{"formula": "Lu6Ni2Sn", "sg": "Immm", "xc": "DFT (PBE)", "ΔEf [eV atom⁻¹]": -0.42}
{"formula": "NaNi2O4", "sg": "P21/m", "xc": "r2SCAN+U", "density ρ [g/cm^3]": 4.43, "energy above the convex hull of competing phases [meV per atom]": 5}
{"formula": "Mo3Sb", "sg": "Pm-3n", "xc": "r2SCAN meta-GGA", "ΔEf [eV atom⁻¹]": 0.10}
{"formula": "Ir4Rb3Te8", "sg": "R-3m", "xc": "r2SCAN meta-GGA", "magnetic moment per atom [μB/atom]": 0.00}
{"formula": "BiCdIO2", "sg": "Amm2", "xc": "G0W0@r2SCAN (with r2SCAN's spin-orbit coupling added)", "computed G0W0+SOC direct band gap [eV]": 2.89, "computed minimum direct gap minus fundamental gap from G0W0 with spin-orbit coupling [eV]": 0.11}
{"formula": "KRhF6", "sg": "R-3", "xc": "HSE06 hybrid DFT", "computed minimum vertical gap between the valence and conduction bands [eV]": 2.09}
{"formula": "F2OPt", "sg": "P21/m", "xc": "r2SCAN+D4", "ΔEf [eV atom⁻¹]": -1.10}
{"formula": "GaInPd2", "sg": "P63/mmc", "xc": "the RPA on formation and cohesion (on PBEsol's orbitals)", "RPA atomization energy per atom [eV atom⁻¹]": 3.63}
{"formula": "Pr3OsI3", "sg": "P21/m", "xc": "r2SCAN+rVV10", "remark": "4f moments left out", "magnetic moment per atom [μB/atom]": 0.00}
{"formula": "MoVZr", "sg": "Imma", "xc": "DFT (PBE)", "magnetic moment per atom [μB/atom]": 0.00}
{"formula": "Br3HgTl", "sg": "Pnma", "xc": "HSE06 hybrid DFT", "computed VBM–CBM gap [eV]": 2.92}
{"formula": "CoF6K2Pd", "sg": "P4/m", "xc": "r2SCAN+U", "density ρ [g/cm^3]": 4.13, "energy above the convex hull of competing phases [meV per atom]": 8}
{"formula": "B7F3O9", "sg": "P1", "case": "NM calculation", "xc": "r2SCAN+rVV10", "ΔEf [eV atom⁻¹]": -2.64}
{"formula": "LiPdHg2Bi2", "sg": "P4222", "xc": "DFT (PBE)", "ΔEf [eV atom⁻¹]": -0.21}
{"formula": "RbAlC4", "sg": "P6222", "xc": "r2SCAN meta-GGA", "magnetic moment per atom [μB/atom]": 0.00}
{"formula": "AcLuO6W", "sg": "P6322", "xc": "r2SCAN meta-GGA", "V/N [Å³/atom]": 15.2}